DFT results

Compound	Space group	Case	Method	Computed smallest direct gap [eV]
rhombohedral TiHfCd2O6	R3, rhombohedral	[0001] axis strained uniaxially by +3%	WC	2.863